Simulation summary

Formula	Symmetry	Case	Method	Remark	Smallest-magnitude principal value of the ²⁹Si hyperfine tensor [MHz]	Middle principal silicon-29 HFC value by magnitude [MHz]	Silicon-29 hyperfine interaction along the principal axis of strongest coupling [MHz]
4H-SiC	P63mc	P on Si's site next to a vacancy of C, 4H polytype, charge +2, spin 1/2, on the quasi-cubic site of C and the quasi-cubic site of Si, about C3v symmetry, nucleus: Si with 4 C at 1.87 to 1.93 Å, 3.05 Å from the atom with the most spin, mean of 3 alike	DFT-HSE06	the isotropic part lacks core polarization	-19.6	-19.9	-31.1
zinc-blende Si₀.₅Ge₀.₅	-	carbon interstitial, an ordered alloy, charge +1, spin 1/2, about C2v symmetry, nucleus: Si with 4 Ge at 2.33 to 2.41 Å, 3.49 Å from the atom with the most spin, mean of 2 alike	DFT-HSE06	sensitive to the k-mesh; rough, as it's sensitive to the k-mesh; the isotropic part lacks core polarization	-26.3	-26.7	-40.5